First-principles data

| formula | symmetry | case | method | remark | result | experiment |
|---|---|---|---|---|---|---|
| InAl4N5 | R-3m | neutral N interstitial, 40-atom cell, from the pure elements | PET-OMat-S (machine-learned potential) | - | defect formation enthalpy ΔH$_{f}$ 3.80 eV | - |
| (100) Hg$_{2}$MgSTe$_{2}$ surface | Imm2, orthorhombic | 6.7 Å slab | PBEsol | - | surface energy per unit area 0.30 J/m² | - |
| CuPt-ordered In$_{2}$PAs | - | - | LDA | doubtful: it includes the strain energy of another functional's geometry | heat of formation -0.21 eV per atom | - |
| GeMg$_{2}$Se$_{3}$ | P$\bar{3}$m1, trigonal | - | PBE | - | a-axis lattice constant 3.944 angstrom; unit-cell edge length c 9.653 angstrom; ρ 4.573 g/cm³; average nearest-neighbor distance ⟨d$_{NN}$⟩ 2.775 angstrom; separation of the closest pair of atoms 2.762 angstrom | - |
| titanium cobalt nickel silicide TiCoNiSi$_{3}$ | R3m, rhombohedral | molybdenum substituting for titanium (Mo$_{\mathrm{Ti}}$), -1% biaxial strain in the (0001) plane (indexed on the ordered cell), 1 in 4 | PBE | - | substitution energy 0.59 eV | - |
| Hf2SSeTe2 | Cm | Cl substituting for S (site 2 of 2), 1 in 4 | PBE+D3(BJ) | - | a-axis lattice constant 26.36 angstrom; lattice parameter b 3.765 angstrom; unit-cell edge length c 6.510 angstrom; doped-site bond distance d$_{avg}$, averaged over the 3 nearest neighbours 2.652 angstrom; ΔV$_{atom}$/V$_{atom}$ 0.139 % | - |
| sodium tetrahydridoborate | P4$_{2}$/nmc, tetragonal | - | PET-OMat-S (machine-learned potential) | - | volume 9.3 Å³ per atom | - |
| Ga3SbS4 | I4/mmm | Sn substituting for Sb, 1 in 4 | LAK | doubtful: it includes the strain energy of another functional's geometry | substitution energy -0.65 eV | - |
| magnesium zinc oxide MgZn$_{7}$O$_{8}$ | Amm2, orthorhombic | neutral vacancy on the zinc sublattice (V$_{\mathrm{Zn}}$) (site 2 of 4), 32-atom supercell | LDA | - | total magnetization of the cell 1.981 Bohr magnetons; highest spin magnetic moment among all atomic sites 0.395 Bohr magnetons | - |
| (11$\bar{2}$0) indium mononitride surface | - | 9.0 Å slab | r2SCAN | - | electron affinity χ 4.87 eV | InN (P63mc): electron affinity = 5.8 eV (approximate) |
| In$_{3}$PAsSb | Cm, monoclinic | - | PET-MAD-S 1.6 (machine-learned potential) | - | Debye temperature from elastic constants 228.4 K | - |
| BiSbTe3 | - | neutral Te-on-Bi antisite in a sheet, 20-atom cell | PBEsol | - | theoretical largest eigenvalue gap in the neighborhood of the Fermi level 0.249 eV; theoretical E$_{LUMO}$ − E$_{HOMO}$ 0.000 eV | - |
| (0001) rhombohedral elemental antimony surface | - | 3.7 Å slab | PBE | - | surface energy per unit area 0.15 J/m² | - |
| lead mercury sulfide PbHgS$_{2}$ | R3m, rhombohedral | (11$\bar{2}$0)-oriented surface, 6.1 Å slab | r2SCAN | - | average nearest-neighbor distance ⟨d$_{NN}$⟩ 2.531 angstrom; distance between the top and bottom atomic planes of the slab 4.338 angstrom; separation of the closest pair of atoms 2.404 angstrom | - |
| titanium tungsten nickel germanide TiW$_{2}$NiGe$_{8}$ | Pm, monoclinic | - | PBE | - | volume 16.3 Å³ per atom | - |
| Al$_{2}$SeS | P6$_{3}$mc, hexagonal | nanosheet, 3 monolayers | optB88-vdW | doubtful | E$_{vac}$ − E$_{VBM}$ 6.12 eV | - |
| (100) yttrium orthoniobate surface | P2$_{1}$, monoclinic | 5.1 Å slab | r2SCAN | doubtful | electron affinity χ 3.81 eV | - |
| (100) AlB$_{2}$N$_{3}$ surface | I$\bar{4}$m2, tetragonal | 4.1 Å slab | PBEsol+D3 | doubtful: the gap is so narrow that the bands may be crossed or inverted | theoretical energy band gap 0.03 eV | - |
| ZnAl | R-3m | (11-20) surface, 8.6 Å film | PBE | - | surface energy per unit area 0.78 J/m² | - |
| GeSiN$_{2}$S | Cm, monoclinic | - | PBE | - | ρ 3.530 g/cm³; average nearest-neighbor distance ⟨d$_{NN}$⟩ 1.848 angstrom; a-axis lattice constant 5.692 angstrom; lattice parameter b 10.55 angstrom; unit-cell edge length c 5.038 angstrom; conventional unit-cell parameter β 90.09 ° | - |
| pyrite-type PtSb2 | Pa-3 | - | r2SCAN | - | a-axis lattice constant 6.501 angstrom | a = 6.428 Å |
| (100) polar orthorhombic hafnium(IV) oxide surface | Pca2$_{1}$, orthorhombic | 7.8 Å slab | HSE06@PBE | - | electron affinity χ 2.53 eV | HfO2 (phase not stated): electron affinity = 2.7 eV |
| InAl3N4 | P3m1 | neutral N vacancy (site 2 of 4), 32-atom cell | revPBE+D3(BJ) | doubtful: the moment doesn't fit the electron count, so bands are partly filled on this k-mesh | total magnetization of the cell 0.513 Bohr magnetons; highest spin magnetic moment among all atomic sites 0.034 Bohr magnetons | - |
| TaNbCP | P$\bar{6}$m2, hexagonal | - | PBE | - | a-axis lattice constant 4.036 angstrom; unit-cell edge length c 4.683 angstrom; ρ 7.963 g/cm³; average nearest-neighbor distance ⟨d$_{NN}$⟩ 2.330 angstrom; average distance from C to its 5 nearest neighbors 2.335 angstrom; average distance from P to its 5 nearest neighbors 2.335 angstrom | - |
| Al$_{4}$Se$_{3}$S | P3m1, trigonal | zinc substituting for aluminum (Zn$_{\mathrm{Al}}$) (site 2 of 4), 1-in-16 replacement | PBE+D3(BJ) | doubtful | substitution energy 1.02 eV | - |
| α-quartz SiO2 | P3221 | Sb substituting for Si, 1 in 9 | LDA | - | total magnetization of the cell 1 Bohr magnetons; highest spin magnetic moment among all atomic sites 0.222 Bohr magnetons | - |
| ruthenium nickel germanide RuNiGe$_{2}$ | P4/mmm, tetragonal | (110)-oriented surface, 6.5 Å slab | PBE | - | average nearest-neighbor distance ⟨d$_{NN}$⟩ 2.537 angstrom; distance between the top and bottom atomic planes of the slab 4.581 angstrom; separation of the closest pair of atoms 2.449 angstrom | - |
| FeTeS | Pmn2$_{1}$, orthorhombic | - | PBE | doubtful: it includes the strain energy of another functional's geometry | formation energy referenced to the Pnnm phases of FeTe$_{2}$ and FeS$_{2}$ 75.95 meV per atom | - |
| titanium tin sulfide TiSnS$_{4}$ | Imma, orthorhombic | - | PBE | - | volume 22.4 Å³ per atom | - |
| GeC | P-6m2 | sheet, 2 layers | HSE06@PBE | - | theoretical energy band gap 2.39 eV | - |
| (11$\bar{2}$0) InBNAs surface | R3m, rhombohedral | 6.9 Å slab | PBE | - | E$_{vac}$ − E$_{VBM}$ 4.65 eV | - |
| Ba2LaTaO6 | C2/m | (010) surface, 12.1 Å film | SevenNet-l3i5 (machine-learned potential) | - | surface energy per unit area 0.94 J/m² | - |